Computed values

Compound; Space group; System; Method; Remark; Result
OsSbTe; P21/c; -; HSE06; -; "electronic permittivity 15.9; refractive index 3.99; birefringence 0.169; reflectance below the gap 0.359; electronic polarisability 13.4 Å³ per formula unit"
Au2SeS; Cm; -; r2SCAN with spin–orbit coupling; The undoped crystal's own electrons and holes change the coefficient by 10 μV/K or more up to 10¹⁸ per cm³ at 300 K, up to 10¹⁹ at 600 K and up to 10²⁰ at 900 K, and the second set's often at heavier doping and lower temperature too. Those values, of which some even have their sign reversed, hang on the gap, and on giving electrons and holes the same relaxation time. r2SCAN usually makes a gap too narrow. HSE06 gives these bands a gap of 0.55 eV; "undoped Seebeck coefficient (best conducting, 300 K) -195 μV/K; undoped Seebeck coefficient (best conducting, 600 K) -128 μV/K; undoped Seebeck coefficient (best conducting, 900 K) -102 μV/K; undoped Seebeck coefficient (second, 300 K) -290 μV/K; undoped Seebeck coefficient (second, 600 K) -175 μV/K; undoped Seebeck coefficient (second, 900 K) -135 μV/K"
Ta4CuGe; I422; -; PBEsol with spin–orbit coupling; -; "plasma energy 3.4 eV; root mean square Fermi speed 0.36 ×10⁶ m/s; states of both spins at Fermi level 0.56 per eV per atom; electron phonon coupling lambda 0.40; transport electron phonon coupling 0.42; phonon energy below which half of the transport coupling lies 13 meV"
Zn4Dy8Ba5O21; I4/m, tetragonal; -; HSE06; -; "electronic permittivity 3.98; refractive index 1.99; birefringence 0.002; reflectance below the gap 0.110; electronic polarisability 64.0 Å³ per formula unit"
Ni4Nb2O9; Pbcn; Ni 2p3/2 core level; r2SCAN+U; -; binding energy from the valence band top 856.24 eV
2H-CuGaO2; P63/mmc; -; r2SCAN; -; "nearest neighbours (Cu–O) 1.85 Å; nearest neighbours (Ga–O) 1.99 Å"
Ag3YS3; R-3, rhombohedral; -; r2SCAN; -; "mean on site force constant (Ag) 42 N/m; mean on site force constant (Y) 110 N/m; mean on site force constant (S) 99 N/m"
tetragonal NH6PO4; -; conduction-band electrons; HSE06 with spin–orbit coupling; -; "Seebeck coefficient at 900 K (doping 1e+18 per cm³) -551 μV/K; Seebeck coefficient at 900 K (doping 1e+19 per cm³) -354 μV/K; Seebeck coefficient at 900 K (doping 1e+20 per cm³) -169 μV/K"
PBr7; Pnma, orthorhombic; -; r2SCAN+rVV10; -; "mean phonon frequency (P) 402 cm-1; mean phonon frequency (Br) 101 cm-1"
Ga2CoS4; I-4, tetragonal; evaluated at temperature T = 300 K; r2SCAN; -; "lattice thermal conductivity (a) 15 W/(m K); lattice thermal conductivity (b) 15 W/(m K); lattice thermal conductivity (c) 20 W/(m K)"
Pb8ZnB6O18; R-3, rhombohedral; -; r2SCAN; -; "rms displacement at 298 K (Pb, c) 0.124 Å; rms displacement at 298 K (Pb, perpendicular to c) 0.122 Å; rms displacement at 298 K (Zn, c) 0.108 Å; rms displacement at 298 K (Zn, perpendicular to c) 0.104 Å; rms displacement at 298 K (B, c) 0.114 Å; rms displacement at 298 K (B, perpendicular to c) 0.111 Å"
Na6BeS4; P63mc; -; r2SCAN; -; isochoric specific heat at 298 K 0.909 J/(g K)
Bi2Se2S; Immm, orthorhombic; conduction-band electrons; HSE06 with spin–orbit coupling; -; "Seebeck coefficient at 600 K (doping 1e+18 per cm³) -56 μV/K; Seebeck coefficient at 600 K (doping 1e+19 per cm³) -158 μV/K; Seebeck coefficient at 600 K (doping 1e+20 per cm³) -119 μV/K"
Ba3SeS2; P-3m1, trigonal; evaluated at temperature T = 600 K; r2SCAN+rVV10; -; "lattice thermal conductivity within one 100 nm grain (a) 1.8 W/(m K); lattice thermal conductivity within one 100 nm grain (b) 1.8 W/(m K); lattice thermal conductivity within one 100 nm grain (c) 1.7 W/(m K)"
PrAsS; Pnma, orthorhombic; conduction-band electrons; r2SCAN with spin–orbit coupling; The undoped crystal's own electrons and holes change the coefficient by 10 μV/K or more up to 10¹⁸ per cm³ at 300 K, up to 10¹⁹ at 600 K and up to 10²⁰ at 900 K, and the second set's often at heavier doping and lower temperature too. Those values hang on the gap, and on giving electrons and holes the same relaxation time. r2SCAN usually makes a gap too narrow. In the DFT code and without spin-orbit coupling, HSE06 gives these bands a gap of 0.05 eV; "highest power factor over relaxation time (300 K) 16 ×10¹⁰ W/(m K² s); highest power factor over relaxation time (600 K) 38 ×10¹⁰ W/(m K² s); highest power factor over relaxation time (900 K) 63 ×10¹⁰ W/(m K² s)"
Al2SrBa2As4; C2/m, monoclinic; evaluated at temperature T = 600 K; r2SCAN+rVV10; -; "lattice thermal conductivity 1.3 W/(m K); isotopically pure lattice thermal conductivity 1.3 W/(m K); lattice thermal conductivity in 100 nm grains 1.1 W/(m K); lattice thermal diffusivity 0.89 mm²/s; isochoric heat capacity 1.46 MJ/(m³ K); heat capacity weighted anharmonic linewidth percent of frequency 3.3"